Relaxed structures from a DFT study of these cases:
- Cu on Ga's site with added H near the interface of amorphous HfO2 on amorphous InGaZnO4
- Cu on Ga's site near the interface of amorphous HfO2 on amorphous InGaZnO4

They can include metastable forms and reference structures, such as a clean host or a free molecule. Learned potentials proposed many of the starting structures, and made any amorphous part.

A periodic cell (CuGa19HHf40In20O160Zn20, charge +4, net moment 1 μB), relaxed in r2SCAN:
261
Lattice="11 0 0 0 11 0 0 0 26.3517" pbc="T T T"
O 7.782 0.979 0.126
O 6 8.368 0.146
In 1.7 9.324 0.211
O 5.157 0.069 0.447
O 4.305 5.708 0.466
Ga 0.893 4.373 0.716
O 3.383 8.233 0.719
In 9.449 2.203 0.867
O 10.385 5.629 0.929
Zn 5.207 2.027 0.985
O 0.176 8.006 1.103
Zn 6.958 7.502 1.624
O 7.555 9.783 1.597
O 7.15 5.423 1.742
In 4.797 9.563 1.809
In 9.699 9.616 1.839
O 0.752 10.325 1.837
In 1.875 1.07 1.901
O 1.908 5.461 1.917
O 0.855 2.936 2.033
Zn 7.221 0.606 2.057
O 3.67 2.152 2.193
O 6.661 2.422 2.316
Ga 8.983 5.519 2.275
O 8.762 7.484 2.281
Ga 0.62 6.784 2.42
In 3.596 6.683 2.482
O 9.219 0.83 2.611
O 9.229 3.659 2.643
O 5.373 7.787 2.834
Zn 2.911 3.775 2.868
O 3.201 10.453 2.853
Zn 6.205 4.183 2.99
O 1.894 7.848 3.198
O 5.872 10.92 3.387
O 4.494 4.85 3.465
O 10.441 5.954 3.627
Ga 1.579 9.654 3.582
Zn 4.211 0.953 3.714
In 0.1 3.874 3.816
Zn 8.192 2.472 3.9
O 10.326 9.322 3.904
O 1.208 0.643 4.093
In 9.152 7.633 4.531
In 10.183 0.379 4.606
O 1.995 4.065 4.575
O 7.696 6.014 4.565
In 5.848 7.229 4.814
O 3.709 6.831 4.886
Ga 6.831 10.408 4.857
O 6.756 3.331 5
O 7.329 8.697 4.995
O 8.153 0.717 5.221
O 10.158 2.638 5.176
O 3.752 1.748 5.394
O 2.09 9.473 5.433
In 3.675 4.795 5.55
Ga 7.28 4.838 5.935
In 2.03 0.622 6.083
Zn 5.441 2.169 6.064
Ga 2.994 8.013 6.069
O 5.981 0.061 6.382
O 5.655 5.653 6.351
O 9.921 7.535 6.49
O 10.951 10.735 6.505
O 4.751 8.454 6.721
Zn 0.405 8.806 6.784
Ga 10.639 3.039 6.921
Ga 7.774 0.976 7.083
O 0.115 4.751 7.343
O 1.838 7.42 7.345
O 8.341 4.919 7.445
Ga 9.824 6.071 7.549
Ga 4.85 10.12 7.488
O 1.001 1.907 7.576
O 3.303 4.445 7.568
O 6.508 2.255 7.673
O 3.147 10.761 7.729
O 9.219 2.147 7.766
Zn 5.523 6.981 7.789
Zn 1.764 5.605 8.055
O 8.469 10.574 8.055
In 10.412 0.386 8.465
O 0.637 9.531 8.849
O 7.064 7.372 8.892
In 7.865 3.412 8.983
Zn 2.042 2.268 9.095
O 5.681 10.421 9.13
Ga 4.224 4.454 9.233
Zn 5.573 1.459 9.341
O 4.537 6.364 9.307
O 10.323 6.651 9.293
In 7.73 9.206 9.348
Ga 2.397 10.027 9.279
O 3.962 2.567 9.505
O 6.088 4.33 9.896
O 2.333 5.478 10.017
O 3.683 8.915 9.966
Ga 0.008 8.264 10.059
O 2.187 0.474 10.337
O 7.212 1.873 10.283
O 10.055 0.852 10.453
O 9.188 3.935 10.514
Ga 3.211 7.14 10.516
In 6.377 6.291 10.571
Ga 9.697 5.674 10.748
O 9.411 8.936 10.676
Cu 5.11 9.786 10.814
O 1.37 2.806 10.86
O 1.492 7.93 11.111
O 6.911 9.778 11.265
In 8.26 0.482 11.431
Zn 0.628 0.554 11.548
In 3.299 1.933 11.543
Ga 1.711 4.479 11.529
O 8.223 6.41 11.57
O 5.26 1.345 11.886
Zn 6.514 2.95 11.896
O 3.567 4.069 11.882
O 0.049 5.267 11.915
O 4.666 6.838 11.875
In 9.84 3.153 12.39
H 5.182 0.653 12.564
O 4.548 9.663 12.561
In 8.791 8.438 12.668
O 0.414 9.972 12.668
O 8.008 2.05 12.936
Ga 4.463 5.276 12.86
Ga 1.152 8.323 13.007
O 6.169 4.49 13.062
O 10.954 1.612 13.194
O 2.819 0.958 13.341
Zn 5.58 8.296 13.347
O 8.607 10.506 13.3
O 10.515 7.47 13.422
O 1.41 3.96 13.484
O 2.094 6.712 13.51
Zn 7.764 5.729 13.568
O 7.255 7.601 13.709
O 9.445 4.574 13.925
Hf 0.303 5.65 14.101
Zn 3.354 10.254 14.147
Zn 10.475 10.794 14.089
Hf 1.625 2.193 14.374
O 4.253 5.505 14.678
Hf 7.734 1 14.789
O 1.955 8.892 14.778
O 5.926 2.262 15.129
O 4.704 8.231 15.124
Hf 3.023 7.097 15.333
Hf 5.65 4.233 15.373
O 0.872 0.298 15.542
O 7.31 5.232 15.54
O 9.311 10.982 15.625
O 8.765 2.426 15.803
O 3.148 2.709 15.753
O 10.242 6.037 15.845
O 6.472 10.798 15.768
O 0.453 2.859 15.856
O 1.69 5.539 15.883
O 3.909 10.645 16.002
Hf 9.099 4.411 16.162
Hf 4.662 1.371 16.519
Hf 5.678 9.138 16.688
Hf 10.37 1.37 16.804
Hf 1.127 9.623 16.765
O 7.352 8.088 16.978
O 2.247 7.814 17.135
O 10.658 8.216 17.167
Hf 1.869 3.451 17.346
O 5.4 4.32 17.316
Hf 0.533 6.371 17.445
O 10.796 4.273 17.613
O 4.881 7.409 17.761
O 8.215 4.738 17.928
O 10.495 10.602 17.908
O 5.876 1.492 18.078
Hf 6.628 6.197 18.135
O 3.472 2.341 18.237
Hf 8.912 8.77 18.165
O 2.296 10.253 18.205
O 1.039 1.865 18.278
O 9.308 1.99 18.403
O 2.043 5.175 18.556
O 5.09 9.879 18.566
O 7.921 10.438 18.651
Hf 3.469 8.489 18.986
Hf 5.207 3.267 19.156
O 8.004 7.228 19.229
Hf 9.732 3.847 19.316
O 10.509 6.093 19.309
Hf 2.503 0.842 19.59
Hf 9.531 0.437 19.713
O 5.732 5.378 19.695
O 1.581 7.79 19.69
Hf 6.229 0.216 19.779
O 9.885 8.87 20.017
O 6.789 2.572 20.204
O 4.493 1.264 20.346
Hf 1.308 5.766 20.378
O 0.435 0.203 20.56
O 8.538 4.839 20.55
O 2.891 9.953 20.569
O 0.386 3.992 20.656
O 4.194 7.628 20.66
O 9.588 2.251 20.839
O 4.103 3.84 20.754
Hf 9.184 6.746 20.906
O 7.993 0.203 21.013
Hf 0.717 9.139 21.034
O 2.203 1.995 21.287
O 5.9 9.895 21.475
Hf 4.605 5.728 21.563
Hf 7.51 3.56 21.777
O 0.089 7.006 21.763
Hf 0.325 2.228 21.863
O 7.824 7.81 21.927
O 2.483 5.944 21.985
Hf 4.057 2.313 22.25
Hf 4.086 9.218 22.23
O 6.418 5.2 22.329
Hf 7.806 9.78 22.445
O 1.998 8.688 22.593
O 9.98 9.583 22.577
O 3.93 0.216 22.819
O 6.089 2.417 22.887
O 8.863 5.602 22.908
O 4.066 4.277 23.145
O 5.015 7.366 23.137
O 8.625 2.881 23.329
O 0.56 0.813 23.455
O 0.337 3.398 23.513
Hf 1.452 6.958 23.451
Hf 7.172 6.7 23.578
O 8.434 0.096 24.076
O 7.179 8.725 24.161
O 3.22 2.15 24.261
Hf 9.653 4.391 24.365
Hf 10.343 10.425 24.382
O 6.052 0.26 24.528
O 3.855 9.272 24.532
Hf 7.205 1.971 24.578
O 0.006 6.037 24.607
O 2.878 6.321 24.736
Hf 4.055 0.26 24.839
O 0.531 8.639 24.886
Hf 1.145 2.073 25.007
O 5.738 5.77 25.017
Hf 3.972 4.261 25.075
O 8.383 6.298 25.332
Hf 4.462 7.447 25.311
O 5.529 3.003 25.687
O 8.232 3.513 25.706
Hf 7.183 9.999 25.785
O 10.707 0.841 25.923
Hf 10.077 7.276 25.893
O 10.74 3.374 25.957
O 2.25 3.685 25.996
O 9.223 9.254 25.957
O 2.326 0.414 26.094
Zn 6.958 4.859 26.257

A periodic cell (CuGa19HHf40In20O160Zn20, charge +4, net moment 1 μB), relaxed in r2SCAN:
261
Lattice="11 0 0 0 11 0 0 0 26.3517" pbc="T T T"
O 7.784 0.973 0.125
O 6.001 8.36 0.148
In 1.701 9.315 0.207
O 5.16 0.061 0.445
O 4.306 5.702 0.463
Ga 0.893 4.366 0.712
O 3.383 8.224 0.717
In 9.453 2.193 0.864
O 10.384 5.62 0.919
Zn 5.21 2.018 0.983
O 0.177 7.995 1.101
Zn 6.951 7.484 1.626
O 7.557 9.776 1.597
O 7.149 5.409 1.738
In 4.8 9.552 1.807
In 9.699 9.604 1.838
O 0.753 10.315 1.833
In 1.876 1.061 1.895
O 1.906 5.45 1.919
O 0.854 2.925 2.026
Zn 7.223 0.599 2.057
O 3.669 2.144 2.187
O 6.66 2.411 2.318
Ga 8.984 5.507 2.26
O 8.758 7.47 2.278
Ga 0.622 6.777 2.421
In 3.599 6.669 2.482
O 9.22 0.824 2.611
O 9.229 3.65 2.635
O 5.371 7.776 2.84
O 3.204 10.447 2.844
Zn 2.91 3.764 2.864
Zn 6.21 4.172 2.996
O 1.898 7.838 3.198
O 5.872 10.91 3.384
O 4.494 4.831 3.465
O 10.438 5.943 3.621
Ga 1.586 9.646 3.574
Zn 4.214 0.948 3.708
In 0.098 3.863 3.807
Zn 8.199 2.462 3.901
O 10.321 9.307 3.9
O 1.21 0.633 4.087
In 9.145 7.617 4.527
In 10.187 0.363 4.603
O 1.991 4.045 4.574
O 7.679 6.001 4.573
In 5.841 7.212 4.827
O 3.707 6.803 4.885
Ga 6.829 10.39 4.852
O 6.761 3.315 5.004
O 7.324 8.68 4.995
O 8.155 0.694 5.219
O 10.155 2.629 5.169
O 3.76 1.74 5.393
O 2.104 9.467 5.42
In 3.67 4.766 5.551
Ga 7.276 4.824 5.944
In 2.038 0.603 6.077
Zn 5.456 2.14 6.064
Ga 2.985 7.995 6.052
O 5.979 0.034 6.38
O 5.641 5.622 6.372
O 9.919 7.517 6.483
O 10.955 10.716 6.499
O 4.741 8.425 6.721
Zn 0.4 8.789 6.785
Ga 10.653 3.029 6.911
Ga 7.786 0.945 7.079
O 1.829 7.399 7.321
O 0.128 4.736 7.358
O 8.358 4.9 7.438
Ga 9.836 6.056 7.547
Ga 4.844 10.093 7.486
O 1.013 1.892 7.555
O 3.299 4.401 7.58
O 6.526 2.222 7.675
O 3.145 10.739 7.732
O 9.238 2.121 7.753
Zn 5.465 6.953 7.815
Zn 1.778 5.6 8.085
O 8.478 10.554 8.065
In 10.425 0.371 8.463
O 0.633 9.516 8.843
O 6.999 7.373 8.913
In 7.906 3.375 8.971
Zn 2.074 2.275 9.053
O 5.689 10.387 9.124
Ga 4.348 4.37 9.156
O 4.49 6.273 9.329
O 10.275 6.671 9.298
Ga 2.393 10.01 9.289
Zn 5.612 1.406 9.352
In 7.721 9.188 9.353
O 4.003 2.523 9.471
O 6.151 4.319 9.832
O 3.693 8.884 9.937
O 2.141 5.63 10.043
Ga 10.991 8.268 10.07
O 2.188 0.47 10.332
O 7.236 1.855 10.296
O 10.069 0.849 10.45
O 9.19 3.928 10.513
Ga 3.178 7.138 10.527
In 6.357 6.269 10.582
Ga 9.678 5.672 10.747
O 9.396 8.948 10.693
O 1.391 2.828 10.807
Cu 5.107 9.765 10.81
O 1.481 8.032 11.135
O 6.904 9.776 11.275
In 8.286 0.459 11.439
In 3.295 1.955 11.514
Ga 1.688 4.506 11.488
Zn 0.638 0.561 11.55
O 8.204 6.403 11.575
O 3.575 4.115 11.758
O 5.247 1.345 11.867
Zn 6.527 2.918 11.91
O 0.006 5.241 11.935
O 4.656 6.852 11.874
In 9.824 3.162 12.396
H 5.166 0.639 12.531
O 4.535 9.666 12.555
In 8.774 8.431 12.681
O 0.387 10.002 12.692
Ga 4.444 5.267 12.83
O 8.013 2.034 12.947
O 6.151 4.482 13.024
Ga 1.133 8.349 13.019
O 10.966 1.638 13.189
O 2.823 0.975 13.317
Zn 5.557 8.289 13.341
O 8.605 10.501 13.323
O 10.505 7.473 13.424
O 1.459 3.98 13.457
O 2.073 6.723 13.497
Zn 7.737 5.721 13.566
O 7.235 7.597 13.714
O 9.431 4.576 13.936
Hf 0.296 5.653 14.093
Zn 3.345 10.273 14.141
Zn 10.462 10.819 14.108
Hf 1.648 2.22 14.356
O 4.232 5.503 14.643
Hf 7.728 1.008 14.809
O 1.951 8.9 14.766
O 5.934 2.272 15.125
O 4.7 8.225 15.127
Hf 3.011 7.102 15.313
Hf 5.607 4.23 15.38
O 0.869 0.301 15.531
O 7.276 5.222 15.526
O 9.31 10.994 15.643
O 3.184 2.728 15.739
O 8.778 2.438 15.804
O 0.488 2.859 15.848
O 10.235 6.044 15.841
O 6.44 10.825 15.784
O 1.685 5.542 15.872
O 3.865 10.645 16.003
Hf 9.075 4.427 16.155
Hf 4.677 1.347 16.51
Hf 5.674 9.138 16.684
Hf 10.383 1.388 16.807
Hf 1.135 9.631 16.761
O 7.352 8.099 16.971
O 2.249 7.816 17.124
O 10.663 8.223 17.162
Hf 1.884 3.452 17.34
O 5.381 4.334 17.32
Hf 0.53 6.372 17.435
O 10.785 4.266 17.596
O 4.884 7.417 17.771
O 8.2 4.748 17.924
O 10.501 10.613 17.904
O 5.883 1.497 18.078
Hf 6.62 6.204 18.143
O 3.475 2.332 18.23
Hf 8.914 8.775 18.158
O 2.285 10.249 18.219
O 1.042 1.872 18.275
O 9.306 1.992 18.403
O 2.039 5.174 18.546
O 5.085 9.891 18.558
O 7.924 10.441 18.648
Hf 3.468 8.493 18.987
Hf 5.206 3.264 19.154
O 8.003 7.237 19.225
Hf 9.732 3.849 19.308
O 10.509 6.091 19.298
Hf 2.506 0.842 19.589
Hf 9.533 0.439 19.71
O 5.731 5.38 19.7
O 1.583 7.788 19.688
Hf 6.232 0.219 19.777
O 9.889 8.871 20.01
O 6.789 2.573 20.205
O 4.495 1.265 20.344
Hf 1.308 5.766 20.371
O 8.536 4.841 20.541
O 0.435 0.205 20.56
O 0.386 3.992 20.647
O 2.894 9.953 20.572
O 4.194 7.629 20.66
O 9.588 2.254 20.836
O 4.101 3.838 20.751
Hf 9.184 6.746 20.898
O 7.995 0.202 21.012
Hf 0.718 9.139 21.03
O 2.204 1.993 21.287
O 5.903 9.892 21.472
Hf 4.605 5.727 21.562
Hf 7.517 3.56 21.777
O 0.088 7.003 21.756
Hf 0.326 2.228 21.859
O 7.828 7.805 21.927
O 2.482 5.94 21.98
Hf 4.06 2.311 22.248
Hf 4.087 9.216 22.228
O 6.418 5.196 22.329
Hf 7.806 9.776 22.443
O 1.998 8.684 22.59
O 9.982 9.579 22.573
O 3.933 0.214 22.819
O 6.093 2.416 22.887
O 8.861 5.589 22.902
O 4.066 4.274 23.142
O 5.016 7.361 23.135
O 8.631 2.874 23.327
Hf 1.453 6.954 23.445
O 0.559 0.81 23.452
O 0.342 3.396 23.51
Hf 7.174 6.694 23.576
O 8.436 0.091 24.074
O 7.178 8.721 24.159
O 3.225 2.147 24.262
Hf 9.653 4.386 24.364
Hf 10.345 10.42 24.379
O 6.054 0.256 24.527
O 3.856 9.267 24.53
Hf 7.21 1.964 24.574
O 0.006 6.033 24.6
O 2.878 6.317 24.732
Hf 4.057 0.255 24.838
O 0.532 8.634 24.884
Hf 1.147 2.068 25.002
O 5.737 5.765 25.016
Hf 3.972 4.255 25.072
O 8.385 6.291 25.326
Hf 4.463 7.442 25.309
O 5.533 3.004 25.689
O 8.234 3.506 25.703
Hf 7.183 9.993 25.785
O 10.71 0.834 25.921
Hf 10.078 7.27 25.889
O 10.742 3.366 25.952
O 2.251 3.681 25.993
O 9.223 9.248 25.955
O 2.327 0.407 26.09
Zn 6.946 4.838 26.256

A periodic cell (CuGa19HHf40In20O160Zn20, charge +4, net moment 1 μB), relaxed in r2SCAN:
261
Lattice="11 0 0 0 11 0 0 0 26.3517" pbc="T T T"
O 7.779 0.979 0.122
O 5.998 8.367 0.145
In 1.697 9.322 0.215
O 5.153 0.066 0.443
O 4.303 5.708 0.469
Ga 0.89 4.373 0.715
O 3.381 8.232 0.718
In 9.444 2.206 0.868
O 10.381 5.629 0.931
Zn 5.203 2.025 0.982
O 0.173 8.007 1.102
Zn 6.955 7.501 1.624
O 7.552 9.784 1.595
O 7.147 5.423 1.742
In 4.794 9.563 1.809
In 9.695 9.617 1.839
O 0.748 10.326 1.836
In 1.871 1.07 1.903
O 1.906 5.462 1.915
O 0.852 2.936 2.033
Zn 7.218 0.607 2.054
O 3.666 2.151 2.189
O 6.66 2.422 2.308
Ga 8.979 5.52 2.28
O 8.761 7.486 2.278
Ga 0.617 6.784 2.418
In 3.593 6.682 2.488
O 9.215 0.83 2.608
O 9.227 3.66 2.645
O 5.371 7.788 2.832
Zn 2.909 3.774 2.867
O 3.197 10.452 2.851
Zn 6.203 4.18 2.989
O 1.89 7.849 3.195
O 5.869 10.922 3.382
O 4.491 4.847 3.463
O 10.439 5.956 3.628
Ga 1.576 9.654 3.584
Zn 4.207 0.952 3.711
In 0.099 3.876 3.817
Zn 8.192 2.471 3.9
O 10.324 9.324 3.903
O 1.205 0.642 4.092
In 9.152 7.636 4.532
In 10.18 0.38 4.606
O 1.993 4.069 4.573
O 7.698 6.017 4.558
In 5.847 7.233 4.813
O 3.707 6.83 4.879
Ga 6.83 10.413 4.853
O 6.752 3.335 4.99
O 7.329 8.702 4.991
O 8.15 0.722 5.219
O 10.16 2.635 5.175
O 3.745 1.754 5.386
O 2.09 9.471 5.433
In 3.676 4.795 5.548
Ga 7.28 4.841 5.926
In 2.026 0.627 6.083
Zn 5.431 2.176 6.059
Ga 2.992 8.008 6.065
O 5.657 5.657 6.342
O 5.973 0.067 6.372
O 9.918 7.537 6.49
O 10.953 10.732 6.501
O 4.75 8.45 6.715
Zn 0.408 8.802 6.787
Ga 10.636 3.036 6.923
Ga 7.761 0.981 7.084
O 0.111 4.751 7.336
O 1.837 7.411 7.339
O 8.338 4.921 7.439
Ga 9.822 6.072 7.548
Ga 4.843 10.119 7.474
O 0.999 1.908 7.583
O 3.313 4.451 7.566
O 6.495 2.266 7.665
O 3.144 10.766 7.721
O 9.209 2.147 7.757
Zn 5.527 6.977 7.787
Zn 1.763 5.595 8.048
O 8.461 10.571 8.042
In 10.405 0.381 8.452
O 7.077 7.349 8.883
O 0.643 9.531 8.851
In 7.858 3.42 8.973
Zn 2.029 2.256 9.119
O 5.667 10.422 9.113
Zn 5.549 1.46 9.339
Ga 4.195 4.46 9.26
O 4.552 6.363 9.311
O 10.335 6.652 9.286
In 7.741 9.187 9.331
Ga 2.4 10.035 9.275
O 3.947 2.576 9.526
O 6.081 4.316 9.963
O 2.368 5.435 10.013
O 3.668 8.906 9.957
Ga 0.022 8.262 10.065
O 7.212 1.862 10.242
O 2.202 0.478 10.343
O 10.062 0.857 10.431
O 9.188 3.948 10.498
Ga 3.217 7.129 10.515
In 6.381 6.3 10.583
Ga 9.698 5.686 10.743
O 9.419 8.931 10.666
Cu 5.107 9.77 10.787
O 1.36 2.801 10.886
O 1.499 7.875 11.109
O 6.894 9.764 11.22
In 8.253 0.486 11.389
Zn 0.621 0.536 11.534
Ga 1.712 4.475 11.55
In 3.29 1.937 11.579
O 8.229 6.418 11.574
Zn 6.514 2.994 11.834
O 5.263 1.376 11.878
O 3.557 4.07 11.933
O 0.05 5.273 11.913
O 4.663 6.832 11.884
In 9.859 3.175 12.372
H 5.224 0.656 12.53
O 4.568 9.672 12.552
In 8.797 8.468 12.672
O 0.475 9.961 12.653
O 8.014 2.098 12.892
Ga 4.47 5.283 12.89
Ga 1.171 8.321 13.005
O 6.184 4.495 13.089
O 10.927 1.6 13.179
O 8.553 10.528 13.219
O 2.813 0.989 13.389
O 10.525 7.482 13.429
Zn 5.604 8.329 13.367
O 1.371 3.953 13.507
O 2.102 6.727 13.547
Zn 7.796 5.75 13.586
O 7.27 7.608 13.713
O 9.448 4.583 13.932
Zn 10.466 10.782 14.038
Hf 0.303 5.66 14.116
Zn 3.367 10.259 14.1
Hf 1.544 2.169 14.406
Hf 7.756 1.017 14.69
O 4.267 5.468 14.716
O 2.01 8.934 14.816
O 5.899 2.206 15.147
O 4.722 8.176 15.137
Hf 5.726 4.222 15.34
Hf 3.036 7.08 15.364
O 0.897 0.341 15.615
O 7.351 5.252 15.588
O 6.561 10.591 15.593
O 9.253 10.994 15.587
O 8.692 2.432 15.777
O 3.026 2.698 15.795
O 0.319 2.893 15.861
O 1.688 5.536 15.909
O 10.252 6.04 15.857
O 4.258 10.678 15.88
Hf 9.156 4.377 16.169
Hf 4.584 1.5 16.565
Hf 5.682 9.051 16.72
Hf 10.298 1.319 16.765
Hf 1.108 9.644 16.769
O 7.38 8.054 16.983
O 2.248 7.819 17.154
O 10.651 8.216 17.168
O 5.388 4.198 17.273
Hf 1.804 3.462 17.373
Hf 0.538 6.389 17.465
O 10.808 4.309 17.65
O 4.887 7.363 17.744
O 8.238 4.71 17.937
O 10.492 10.588 17.929
O 5.844 1.456 18.063
Hf 6.685 6.161 18.12
O 2.391 10.306 18.106
Hf 8.924 8.772 18.175
O 1.01 1.877 18.315
O 3.444 2.374 18.269
O 9.295 1.996 18.387
O 2.044 5.188 18.582
O 5.107 9.822 18.583
O 7.913 10.438 18.635
Hf 3.461 8.478 18.986
Hf 5.204 3.26 19.169
O 8.002 7.213 19.235
Hf 9.731 3.838 19.327
O 10.502 6.105 19.332
Hf 2.483 0.846 19.584
Hf 9.532 0.444 19.7
O 5.739 5.342 19.659
O 1.561 7.803 19.686
Hf 6.221 0.192 19.779
O 9.871 8.862 20.029
O 6.791 2.549 20.197
O 4.486 1.257 20.34
Hf 1.299 5.771 20.393
O 2.874 9.945 20.54
O 0.432 0.197 20.563
O 8.535 4.828 20.56
O 0.381 3.999 20.677
O 4.188 7.613 20.651
O 9.59 2.243 20.834
O 4.105 3.839 20.765
Hf 9.181 6.739 20.921
O 7.992 0.189 21.001
Hf 0.702 9.139 21.045
O 2.199 1.996 21.29
O 5.893 9.891 21.474
Hf 4.6 5.721 21.562
Hf 7.495 3.548 21.771
O 0.086 7.014 21.779
Hf 0.323 2.225 21.867
O 7.813 7.811 21.925
O 2.483 5.95 21.995
Hf 4.077 9.212 22.226
Hf 4.05 2.305 22.252
O 6.416 5.2 22.319
Hf 7.806 9.778 22.443
O 1.999 8.692 22.591
O 9.977 9.58 22.582
O 3.919 0.207 22.815
O 6.081 2.411 22.884
O 8.864 5.617 22.912
O 4.063 4.275 23.147
O 5.008 7.365 23.131
O 8.617 2.886 23.322
O 0.557 0.81 23.458
O 0.332 3.394 23.517
Hf 1.45 6.965 23.462
Hf 7.167 6.701 23.578
O 8.432 0.098 24.073
O 7.176 8.725 24.16
O 3.217 2.144 24.259
Hf 9.65 4.39 24.363
Hf 10.338 10.425 24.388
O 6.047 0.259 24.525
O 3.853 9.267 24.528
Hf 7.2 1.971 24.578
O 0.004 6.034 24.612
O 2.876 6.319 24.743
Hf 4.05 0.255 24.837
O 0.53 8.637 24.887
Hf 1.141 2.071 25.01
O 5.735 5.77 25.014
Hf 3.97 4.261 25.076
O 8.376 6.298 25.335
Hf 4.461 7.446 25.314
O 5.526 3.001 25.683
O 8.229 3.513 25.702
Hf 7.178 9.999 25.785
O 10.703 0.842 25.925
Hf 10.072 7.274 25.896
O 10.736 3.375 25.958
O 2.248 3.683 25.996
O 9.22 9.255 25.955
O 2.322 0.41 26.093
Zn 6.959 4.863 26.255
